bare TiN(100), C atom (in C3H10NSi; bonded to 3 H and Si; one of 3 alike) of the adsorbed product of the step SiMe3(NHSiMe3) → SiMe3* + NHSiMe3*, coverage 0.86 per nm² by RPBE ΔSCF on r2SCAN+rVV10 geometries (remark: its lab check passed, but had no case like this; the program warned about the relaxation's electronic state; the product may have lower forms; the hole is probably overscreened in this small cell; a charge-transfer final state, so the main line may lie higher) -> EB(C 1s) (EF = 0, calibrated to one experimental line) 285.38 eV
amorphous oxide of In and Ga in the atomic ratio 1:5, Ga atom (neighbours O at 1.78, 1.82, 1.89 and 1.94 Å; nearest metal Ga at 2.66 Å; 3.71 Å from the defect) at an O vacancy (charge +2; the missing O was bonded to 2 In and 2 Ga; nearest metals Ga at 1.7 Å, Ga at 2.2 Å, In at 2.5 Å, In at 2.9 Å and Ga at 3.1 Å) by r2SCAN ΔSCF (remark: not checked against measurements; a learned potential made the glass; includes a lasting rearrangement of the glass; without the cell's charged background, about 0.2 eV higher per unit of positive charge) -> Ga 2p core-level binding energy shift relative to the Ga average in the defect-free film 0.61 eV
Sn–N bond cleavage in SnF3-NHSn(OH)3 (a cluster model of an oxidized tin nitride surface) by HCl in aqueous solution, 3 further explicit waters, etchant at 1 mol/L, its parts already together, a path on which the metal first binds the new group by PBE0-D3(BJ)/SMD//B3LYP-D4 (remark: this method missed its lab check; rough, as its top isn't a saddle; the metal has fewer neighbors than in many solids, so may react far more easily than its film; the metal may hold too few waters; ωB97M-V's barriers on metals are below measured ones; forms with a further bridge, which can be much lower, were left out) -> Gibbs free energy barrier at 25 °C (largest rise from the reactants or any preceding minimum) 90.2 kJ mol⁻¹, log10 of the pseudo-first-order Eyring rate constant per bond in s⁻¹ at 25 °C and 1 mol/L preassociated etchant -3.0
the reaction Ru(EtCp)2* → Ru(cyclo[C(CHCH3)CHCHCHCH])(EtCp)* + H* on Al-terminated RuAl(100) precovered with 1.9 (EtCp) per nm², 1.61 nm² cell by harmonic transition-state theory on r2SCAN+rVV10//rev-vdW-DF2 (remark: the same calculation in rev-vdW-DF2 missed its lab check on clean surfaces' barriers; the layer has a lower arrangement that the search missed; the layer rearranges into a higher form than its reference, and a lower one may exist; the search may have missed a lower arrangement of the layer; may be too fast, as any rise to the separated fragments isn't counted) -> lg(k_fwd/s⁻¹) at 200 °C -8.6, lg(k_fwd/s⁻¹) at 300 °C -5.0, lg(k_fwd/s⁻¹) at 400 °C -2.4, log10 γ (reaction probability per gas-phase collision with the surface, no blocking by the layer, 300 °C) -14.7
RhCl(PF3)2* → RhCl(PF3)* + PF3* on CH3-precovered Rh(211) (7.9 CH3/nm²), 1.78 nm² cell by rev-vdW-DF2 (remark: this method missed its lab check on clean surfaces' barriers; the layer rearranges into a higher form than its reference, and a lower one may exist; the search may have missed a lower arrangement of the layer; only an estimate, as no saddle converged) -> saddle-point energy with respect to the gaseous reactant -0.81 eV
amorphous InGaZnO_x (In/Ga/Zn molar ratio 1/3/6), O atom (neighbours Ga at 1.84 Å (which has 4 O), Zn at 1.87 Å (4 O), Ga at 1.93 Å (3 O); 2.63 Å from the defect) at an O vacancy holding one H (charge -1; as H on metal; the missing O was bonded to 2 Ga and 2 Zn; nearest metals Zn at 1.8 Å, Zn at 2.2 Å, Ga at 2.7 Å, Ga at 3.1 Å and Ga at 3.4 Å) by HSE06 ΔSCF on r2SCAN geometries (remark: not checked against measurements; a learned potential made the glass; it may ionize in a larger cell; metals trap two of the electrons, and in HSE06 such forms are almost never as stable as charge +1; without the cell's charged background, about 0.2 eV higher per unit of positive charge) -> O 1s core-level binding energy shift relative to the O average in the defect-free film -0.02 eV
SiO2(101) (α-cristobalite, 4.9 single silanols/nm²), band of the B-O stretch of OH bonded to B (mixed with the B-O stretch of O bonded to B and Si; one mode per cell) at the reacting site after the step B-O-H* + Hf(NMe2)4 → B-O-Hf(NMe2)3* + HNMe2 (earlier: BCl3 binds at O-H and loses Cl as HCl, then H2O replaces the grafted group's Cl with OH, releasing HCl (twice)), 1.6 nm² cell by r2SCAN+rVV10 (remark: such values missed their lab check in r2SCAN+rVV10; the product may have lower forms) -> harmonic vibrational frequency 1313 cm^-1, harmonic frequency with H replaced by D 1308 cm^-1
a-ZnSnO3, reaction Sn-O + HF → Sn-F + H-O of one molecule with one Sn-O bond, at one 1.96 Å bond picked as typical, with the attacked Sn bonded to 5 O, and the leaving O to 1 Sn and 2 Zn at angles of 110° and 112° to the bond, in the product by r2SCAN+rVV10 (remark: a learned potential made the glass; other bonds change too; the molecule falls apart with no barrier; the attacked bond doesn't fully break) -> Sn···O separation of the attacked centre and the leaving atom 2.06 angstrom, r(Sn_attacked–F_molecule) 1.99 angstrom, distance between the attacking molecule's fluorine and the transferring hydrogen 3.35 angstrom, O(leaving)–H(transferred) distance 0.99 angstrom
clean cobalt (0001) surface, ordered monolayer of the phosphonic acid C12H24F3O3P (R-PO(OH)2 → RPO3H* + ½ H2, R = 12,12,12-trifluorododecyl) by r2SCAN+rVV10 on rev-vdW-DF2 geometries (remark: not checked against measurements; a small difference, which magnifies errors) -> energy change per molecule added on taking the packing density from 3.17 to 3.81 per nm² (negative if energy is released) -3.1 eV, energy change per molecule added on taking the packing density from 3.81 to 4.76 per nm² (negative if energy is released) -2.6 eV
pristine Ir(111), band of the antisymmetric C-H stretch of CH3 bonded to Ir (2 modes per cell) at the reacting site before the step Me* + H* → CH4 (earlier: CH4 dissociates at a bond to H), 1.0 nm² cell by rev-vdW-DF2 (remark: not checked against measurements) -> infrared intensity per cell for polarization perpendicular to the surface 0.0 km/mol
Sc–O bond cleavage in the scandium silicate cluster model Sc(OH)2(H2O)–OSi(OH)3 by aqueous H2O2 with the reagent's O–O bond left intact, 3 further explicit waters, etchant at 1 mol/L, a path on which the metal first binds the new group by B3LYP-D4/C-PCM (remark: this method missed its lab check; the metal has fewer neighbors than in many solids, so may react far more easily than its film; the metal may hold too few waters; ωB97M-V's barriers on metals are below measured ones; forms with a further bridge, which can be much lower, were left out) -> ΔG at 25 °C from the lower to the upper of the two points defining the ωB97M-V barrier 46.7 kJ mol⁻¹
monoclinic HfO2 (P21/c), N on O's site next to Ta on Hf's site, charge -1, spin 1/2, on the O site with 4 Hf at a mean 2.20 Å, about C1 symmetry, nucleus: Hf with 6 O at 2.06 to 2.26 Å and 1 N at 2.11 Å, 3.48 Å from the atom with the most spin by PBEsol on HSE06 geometries -> N↑ − N↓ in the atom's Voronoi cell 0.018 electrons
oxygen vacancy (V_O) in the vicinity of the SiO2/Si(111) interface, 2.4 Å into the amorphous SiO2 from interface 1, at a site bonded to 2 Si, Fermi level at the VBM of Si, against O2 molecules by r²SCAN (remark: one site in one model; the carrier is trapped on other atoms nearby; its rebonding leaves an atom further out short of a bond; not checked against measurements) -> ΔEf, charge state +1 6.43 eV
HfO2-covered Si(001), O atom (bonded to 3 Hf at 2.05 to 2.28 Å; 4.0 Å from the defect's centre; 2.8 Å into the amorphous HfO2 from the interface) at an O vacancy with added 2 H (charge 0; at the interface) in a stack by HSE06 ΔSCF (remark: atoms' shifts narrowly missed their lab check; one small model of the interface) -> O 1s core-level shift (CLS) referenced to the same atom in the defect-free cell -0.01 eV
bare (010)-oriented β-Ga2O3 surface, band of the Mo-O stretch of O bonded to Mo (one mode per cell) at the reacting site after the step MoO2Cl2 → MoO2Cl* + Cl*, 1.4 nm² cell by rev-vdW-DF2 (remark: other bonds also changed, which the equation doesn't show; the product may have lower forms) -> average length of the stretching bonds 1.684 angstrom
H/Ge(001)-(2×1), H-covered everywhere but the reaction site, reaction PH2* + H* → PH* + H2(g) (elimination from an adsorbed fragment; the group's H leaves with the other site's H) at neighbouring atoms of two dimers in one row (Ge-PH2 and Ge-H), 2.56 nm² cell by r2SCAN+rVV10 (remark: the path's product lies well above the lowest) -> ZPE(separated products) − ZPE(initial state) -0.18 eV
reduced-density amorphous InGaZnO4 (ρ = 4.75 g cm⁻³), O atom (of a hydroxyl; neighbours Ga at 1.94 Å (which has 4 O), Zn at 2.19 Å (4 O), Zn at 2.21 Å (4 O); H at 0.989 Å; 0.99 Å from the defect) at interstitial H (charge +1; as a hydroxyl; nearest metals Ga at 2.4 Å, Ga at 2.6 Å, Zn at 2.7 Å, Zn at 2.9 Å and In at 3.2 Å) by r2SCAN with half a core hole (remark: such values missed their lab check; a learned potential made the glass) -> oxygen K-edge absorption threshold shift ΔE relative to the same atom in the absence of the defect 2.20 eV, change in oxygen K-edge X-ray absorption centroid energy from that of the same atom without the defect 1.17 eV
rutile TiO2 with 2 Sc for Ti and 1 Mo for Ti in 16 formula units, lowest arrangement found, stress-free, space group Fmm2 by r2SCAN+rVV10 (remark: not checked against measurements; the rutile cell can't hold a distortion that may lower it; functionals give different space groups) -> maximum atomic displacement of O relative to its ideal position 0.14 angstrom
Si (Fd-3m), Se on Si's site at the Frank partial of interstitial type, Burgers vector 1/3⟨111⟩, line along ⟨110⟩, fault plane (111), core structure: 5/7 ring, with every atom fourfold, one defect per 15.4 Å of line by r²SCAN -> distance between Se and its closest neighboring atom at the core, charge 0 2.37 angstrom, Loewdin partial charge of the selenium atom at the dislocation core, for overall defect charge 0 -0.21 e, lowest-energy site to core center distance (q = 0) 2.6 angstrom, excess Voronoi cell volume in the defect-free core at its preferred segregation site (charge state 0) 5.0 %
bare Al(111), one impact of a neutral 25 eV Ar atom, incident along the normal, aimed at a point 0.1 Å from the highest Al atom, on a line that passes 0.10 Å from Al at the top and 1.54 Å from Al 2.5 Å below the top, slab at 0 K, at the moment of the greatest force on the projectile by PBEsol on r2SCAN geometries (remark: not checked against measurements; one trajectory, not a mean) -> potential energy U, with U = 0 for the slab at rest and the projectile infinitely far away 11.03 eV
regular Si-Si bond with added NH near the interface of Si4O5N2 on Si(001), 0.1 Å into the amorphous Si4O5N2 from interface 2 by HISS (remark: one site in one model; a lower state of another sort isn't counted; a lower structure may be missing; the passivant doesn't stay bonded at the defect; the defect moves or rebonds away from this site; not checked against measurements) -> passivation energy relative to molecular N2 and H2, EF at Si mid-gap, negative when exothermic -1.50 eV, NH3-based passivation reaction energy with H2 by-product (negative if exothermic), Fermi energy at mid-gap of silicon -0.27 eV
corundum (aluminum(III) oxide), point defect Ru_Al, charge -2, spin 1/2, about C1 symmetry, nucleus: Ru with 6 O at 2.10 to 2.30 Å, part of the defect and with the most spin by r2SCAN on HSE06 geometries (remark: this charge is never the stable one) -> N↑ − N↓ in the atom's Voronoi cell 0.800 electrons
iron disilicide (P4/mmm, #123), randomly distributed substitutional Si on Fe sites, 6.2 per 100 lattice sites, or 19% of the Fe sites, begun with parallel moments by GGA-PBEsol (remark: a cell changed shape, which a film might not allow) -> density of states at the Fermi level 0.38 states/(eV atom)
HfO2/nitrided SiO2 on Si(001), Hf atom (bonded to 5 O at 2.09 to 2.49 Å and 2 N at 2.18 to 2.19 Å; 0.1 Å into the amorphous SiO2 from the SiO2/HfO2 interface nearest the channel's upper face) in a stack by HSE06 ΔSCF (remark: atoms' shifts narrowly missed their lab check; one small model of the interface; a final state kept from drawing electrons into an empty level; the frozen core made Hf's shifts 21% too large in test molecules; includes this model's interface dipole) -> Hf 4f CLS vs. mean BE inside a-HfO2 0.37 eV
reaction 1/2 [Cu(Me-amd)]2(g) + 1/2 AlI3(g) → Cu(s) + 1/2 AlI(g) + CH3CHNCH3(g) + HCN(g) + HI(g), Me-amd: N,N'-dimethylacetamidinate by optB88-vdW//rev-vdW-DF2 (remark: this method missed its lab check, putting depositions too far uphill) -> ΔE_rxn (electronic) 3.03 eV, thermodynamic driving force as ΔG of reaction at 200 °C, each gas at 1 bar 0.86 eV, thermodynamic driving force as ΔG of reaction at 300 °C, each gas at 1 bar 0.46 eV, thermodynamic driving force as ΔG of reaction at 400 °C, each gas at 1 bar 0.07 eV
the second transition state in the aqueous cleavage of the Si-Si bond of Si(OH)2-Si on an edge of a ten-atom cage cut from silicon and capped with H, as on a (100) face (a cluster model of silicon) by HF with H3O⁺, 3 further explicit waters, etchant at 1 mol/L, its parts already together, associative path; at this point: Si-Si breaks and 3 H transfers by B3LYP-D4/C-PCM -> Si–Si(leaving group) distance 3.515 angstrom, absolute value of the imaginary frequency 77 cm^-1
perovskite polymorph of GdScO3, (111) film at +2% biaxial strain, space group P21/c, pseudocubic axes a ≤ b ≤ c by r2SCAN+rVV10 (remark: this method missed its lab check; r2SCAN+rVV10 missed a lab check of how strain shifts anatase's soft mode) -> soft phonon frequency for polarization along a 169 cm^-1, soft-mode frequency (E ∥ b) 169 cm^-1, c-axis soft-mode frequency 129 cm^-1, soft-mode fraction of the ionic dielectric constant along a 0.24, fractional soft-mode contribution to ε_ion along b 0.24, fraction of the c-axis ionic permittivity due to the soft mode 0.57
cubic BAs (F-43m), As on B's site next to interstitial H, charge -1, atom: As with 3 B at 2.03 to 2.05 Å and 1 As at 2.59 Å, bonded to the defect's own As by r2SCAN ΔSCF (remark: such values missed their lab check; one k-point can split like atoms by about 0.3 eV) -> initial-state component of the arsenic 3d XPS chemical shift, referenced to the defect-free host -0.92 eV
indium monophosphide (F-43m, #216), Ti substituting for In at the In core of a 90° Shockley partial, Burgers vector 1/6⟨112⟩, line along ⟨110⟩, glide plane (111), core structure: glide set, with the double-period reconstruction, one defect per 16.7 Å of line by HSE06 on r2SCAN geometries (remark: not checked against measurements) -> lowest-formation-energy charge state in the dislocation core, EF − EV = 64% of Eg 1 e, equilibrium charge state q in the bulk for EF = E_VBM + 64% of Eg 0.00 e, charge transition level ε(+1/0) in the bulk, relative to the VBM 0.59 eV
zinc-blende gallium monoarsenide, point defect Mn_i, charge +2, 5 unpaired electrons, no free-carrier scattering, 1e20 defects/cm³ by r2SCAN + T-matrix and Boltzmann transport (remark: this method missed its lab check on dopants that give free carriers; the defect's scattering is probably a little low; leaves out scattering by the defect's spin or reorientation) -> lattice contribution to the thermal conductivity at 200 K 43.5 W/(m K), lattice contribution to the thermal conductivity at 400 K 23.2 W/(m K), lattice contribution to the thermal conductivity at 600 K 15.7 W/(m K)
gaseous SiF3(NMe2), name: (dimethylamino)trifluorosilane by binary-encounter-Bethe (BEB) theory on G0W0 levels//ωB97X-D3(BJ) (remark: not checked against measurements) -> Maxwellian electron-impact ionization rate coefficient at Te = 2 eV 1.4e-16 m³/s, Maxwellian electron-impact ionization rate coefficient at Te = 3 eV 1.4e-15 m³/s, Maxwellian electron-impact ionization rate coefficient at Te = 5 eV 1.1e-14 m³/s, Maxwellian electron-impact ionization rate coefficient at Te = 10 eV 7e-14 m³/s
bare Mo(110) surface, N atom (in C8H20N2Si; bonded to 2 C and Si) of reacted SiH2(NEt2)2 (split into C8H21N2Si (on Mo) and H (on Mo)), coverage 0.65 per nm² by r2SCAN ΔSCF on r2SCAN+rVV10 geometries (remark: not checked against measurements; other products may be lower) -> core-level N 1s binding-energy shift (relative to N bonded to 2 C and Si in gaseous SiH2(NEt2)2, after adding the adsorbate-free surface's work function) -0.74 eV, initial-state part of the N 1s shift (relative to N bonded to 2 C and Si in gaseous SiH2(NEt2)2, after adding the adsorbate-free surface's work function) 1.19 eV, final-state (screening) part of the N 1s shift (relative to N bonded to 2 C and Si in gaseous SiH2(NEt2)2, after adding the adsorbate-free surface's work function) -1.93 eV